DFT results

DFT (LDA) gives Sr<sub>5</sub>O<sub>4</sub>(101) (space group I4/m, no. 87) (8.8 Å thick layer) a work function φ of 2.81 eV. DFT-PBEsol predicts that AuCuAg2 (space group P4/mmm) has a calculated electronic band gap of 0.00 eV. DFT-HSE06 predicts that a Ge<sub>Al</sub> center (10-fold site) in LaMn<sub>4</sub>Al<sub>8</sub> (space group C2/m, no. 12) (1-in-16 replacement) (remark: not the ground state) has a DOS within ~0.4 eV of E<sub>F</sub> of 0.341 states/eV per atom, a spin polarisation near the Fermi level of -31.98 %, a net spin magnetisation per cell of 28.58 Bohr magnetons and a maximum spin magnetic moment on a single atom of 3.954 Bohr magnetons. DFT-HSE06 gives Sc<sub>4</sub>FeAl<sub>3</sub>(110) (space group P4/mmm, no. 123) (9.1 Å thick layer) (remark: doubtful: it includes the strain energy of another functional's geometry) a γ<sub>surf</sub> of 1.28 J m-2. optB88-vdW gives a Ta<sub>Zn</sub> center in chalcopyrite ZnSnAs<sub>2</sub> (1-in-8 replacement) (remark: doubtful: it includes the strain energy of another functional's geometry) a ΔE<sub>sub</sub> of 2.02 eV. revTPSS predicts that a Zn<sub>Cd</sub> center in CdAs<sub>2</sub> (space group I4<sub>1</sub>22, no. 98) (1-in-8 replacement) (remark: doubtful: it includes the strain energy of another functional's geometry) has a ΔE<sub>sub</sub> of 0.01 eV. MS-PBEl predicts that a neutral Sr<sub>i</sub> center in Sr<sub>2</sub>YRh<sub>4</sub>Sb<sub>3</sub> (space group P-4m2, no. 115) (30-atom simulation cell) (remark: doubtful: the average over energy may be far from the value at the Fermi level itself, and can even change the other way) has a DOS within ~0.4 eV of E<sub>F</sub> of 0.560 states/eV per atom. GFN1-xTB (tight binding) gives Al<sub>2</sub>Ga<sub>3</sub>NP<sub>4</sub> (space group C2, no. 5) a bulk modulus K of 72 GPa. DFT (LDA) predicts that ordered Ta<sub>2</sub>W<sub>0.5</sub>Mo<sub>0.5</sub> (space group P4/mmm, no. 123) has a calculated electronic band gap of 0.00 eV. DFT-r2SCAN gives a Pd<sub>Al</sub> center in L10 MnAl (1-in-16 replacement) a unit-cell edge length a of 2.719 Å, a cell parameter along the c axis of 3.672 Å, an average distance from the impurity site to the 12 nearest atoms of 2.688 Å and a relative change in mean atomic volume of 1.266 %. rVV10 predicts that a neutral Sn-on-Hf antisite in HfSnS2Te2 (space group P-3m1) (24-atom cell, from the pure elements) has a defect formation enthalpy ΔH<sub>f</sub> of 2.81 eV. PET-OMat-S (machine-learned potential) gives a neutral Ca vacancy (9-fold site) in Ca3Pt2Ge3 (space group P21/m) (32-atom cell, from the pure elements) a defect formation enthalpy ΔH<sub>f</sub> of 2.57 eV. DFT-r2SCAN gives a neutral F interstitial in CaInVF6 (space group P312) (27-atom cell) (remark: doubtful) a calculated maximum gap around the Fermi energy of 0.943 eV. DFT (LDA) predicts that NaGaO<sub>2</sub>(110) (space group I-42d, no. 122) (5.5 Å thick layer) has a γ<sub>surf</sub> of 1.39 J m-2. r2SCAN+SOC predicts that the (11-20) surface of Y3GeTe2 (space group P-3m1) (8.5 Å film) has a work function φ of 3.32 eV. DFT-PBEsol gives Mg<sub>3</sub>Ag<sub>3</sub>Zn<sub>2</sub>(100) (space group Immm, no. 71) (6.7 Å thick layer) a calculated electronic band gap of 0.00 eV. DFT-HSE06 predicts that ordered Zr<sub>0.5</sub>Ti<sub>0.5</sub>Fe<sub>2</sub>Zn<sub>20</sub> (space group F-43m, no. 216) has a DOS within ~0.4 eV of E<sub>F</sub> of 0.256 states/eV per atom and an alloy formation enthalpy from the Fd-3m parent compounds ZrFe<sub>2</sub>Zn<sub>20</sub> and TiFe<sub>2</sub>Zn<sub>20</sub> of -0.130 meV/atom. r2SCAN+rVV10 gives MnAg3Se4 (space group I-42m) a total magnetic moment per atom of 0.26 μ_B/atom. DFT-r2SCAN predicts that the (001) surface of AgS2 (space group Pa-3) (15.3 Å film) has a DOS within ~0.2 eV of E<sub>F</sub> of 0.483 states/eV per atom. DFT-r2SCAN gives a neutral O<sub>i</sub> center in Nb<sub>4</sub>NiP (space group P4/mcc, no. 124) (24-atom simulation cell) a maximum change in position of a host atom of 0.161 Å. DFT-PBEsol predicts that NbSn<sub>2</sub>(001) (space group I4/mmm, no. 139) (4.6 Å thick layer) has a DOS within ~0.2 eV of E<sub>F</sub> of 1.254 states/eV per atom. SCAN gives a neutral v<sub>Sn</sub> center in CrSnO<sub>2</sub> (space group R-3m, no. 166) (28-atom simulation cell) a DOS within ~0.4 eV of E<sub>F</sub> of 0.132 states/eV per atom, a spin polarisation near the Fermi level of 29.15 %, a net spin magnetisation per cell of 20.89 Bohr magnetons and a maximum spin magnetic moment on a single atom of 2.872 Bohr magnetons. r2SCAN+rVV10 predicts that MoNiSi(100) (space group Pnma, no. 62) (8.9 Å thick layer) has a DOS within ~0.2 eV of E<sub>F</sub> of 0.548 states/eV per atom. PET-OMat-S (machine-learned potential) predicts that BaCuCoF<sub>6</sub> (space group C2, no. 5) (remark: without LO-TO splitting) has a highest optical phonon frequency at Γ of 439 cm^-1.